DFT results

According to r2SCAN, half-Heusler ScPtSb (F-43m) has a density of 9.38 g/cm³, an energy above competing phases of -265 meV/atom and a cohesive energy of 5.39 eV/atom.
According to RPBE, the (11-21) surface of Ni2P (P-62m) has an adsorption energy of H by RPBE of -0.33 eV, an adsorption energy of OH by RPBE of 0.00 eV and an adsorption energy of H less that of OH by RPBE of -0.33 eV.